Computed values

Q: What does r2SCAN on HSE06 geometries give for a defect pair of a silicon vacancy and fluorine at the carbon position in 4H-carborundum (4H polytype, charge 0, spin 1/2, on the hexagonal site of C and the quasi-cubic site of Si, about C1 symmetry, nucleus: C with 4 Si at 1.88 to 1.90 Å, 2.93 Å from the atom with the most spin)?
A: The net spin on the atom (in its Voronoi cell) is 0.050 electrons.

Q: What does harmonic transition-state theory on r2SCAN+rVV10//rev-vdW-DF2 give for the elementary step CH3NCCH* + * → CH3N* + CHC* on Al-terminated RuAl(100) (remark: the same calculation in rev-vdW-DF2 missed its lab check on barriers)?
A: The log10 of the forward rate constant in s⁻¹ (200 °C) is 0.8, the log10 of the forward rate constant in s⁻¹ (300 °C) is 3.0, the log10 of the forward rate constant in s⁻¹ (400 °C) is 4.6 and the log10 of the backward rate constant in s⁻¹ (300 °C, per site at unit coverages) is 8.8.

Task: estimate the r2SCAN meta-GGA result for polar orthorhombic (Pca21) Hf0.5Zr0.5O2 with In on 3.12% of the cation sites and Ta on 3.12% of the cation sites (stress-free, one quasi-random Hf15Zr15InTaO64 cell, single domain, axis 1 the long one and 3 along the polarization as counted from fluorite) (remark: not checked against measurements).
Answer: elastic constant C44 90 GPa, elastic constant C55 86 GPa and elastic constant C66 127 GPa

Q: What does LAK on r2SCAN geometries give for an In atom (bonded to 5 O; 3.10 Å from the defect) at interstitial H (charge -1; as H on metal; nearest metals In at 1.9 Å, In at 2.0 Å, In at 2.9 Å, In at 3.1 Å and In at 3.1 Å) in In2O3 with an amorphous structure (remark: such values missed their lab check, which had only other elements; a learned potential made the glass; usually not the lowest form at this charge)?
A: The quadrupole coupling C_Q of ¹¹⁵In is 309 MHz.